Calculated properties

Compound  Space group  Functional  Result
hexagonal Na₃Sb  -  PBE  electron effective mass 0.07 m₀
TiWCo₆  #187  WC  theoretical band gap 0.0 eV